Calculated properties

K2ZrSi2O7 in No. 14 / r2SCAN / calculated band gap: 5.34 eV